Simulation summary

interstitial H near the SiO2/GaN(1-100) interface, amorphous SiO2 layer, 3.3 Å away from interface 1, bonded to 1 oxygen when the charge is +1 and to 1 silicon when it is -1 by HSE (remark: one site in one model; its depth differs with its charge; this method missed its lab check) → (+1/-1) charge transition level above the VBM of GaN 3.16 eV, depth of the (+1/-1) level below the GaN conduction band minimum 0.05 eV, +1/-1 CTL referenced to the VBM of amorphous SiO2 4.16 eV, separation between the amorphous SiO2 conduction-band edge and the +1/-1 trap level, EC − Et 3.31 eV
interstitial H near the Si3N4/GaN(1-100) interface, amorphous Si3N4 layer, 3.4 Å away from interface 2, bonded to 1 nitrogen when the charge is +1 and to 1 silicon when it is -1 by r²SCAN (remark: one site in one model; a metastable level in HSE06; the H stays a proton, with its electrons on the stack's own atoms; the same calculation in HSE06 missed its lab check) → (0/-1) charge transition level above the VBM of GaN 1.19 eV